DFT results

Ge2BiGaTe5 in Cm by r²SCAN -> average nearest-neighbor distance at the 6-coordinate Ga site 3.025 Å
GaVO4 in P2/c by PBEsol -> average nearest-neighbor distance at the 6-coordinate Ga site 1.989 Å
gallium orthoniobate (GaNbO4) in P2/c by r²SCAN -> average nearest-neighbor distance at the 6-coordinate Ga site 1.993 Å
BiGaS3 in P21/m by r²SCAN (remark: doubtful: two programs disagree under PBEsol) -> average nearest-neighbor distance at the 6-coordinate Ga site 2.604 Å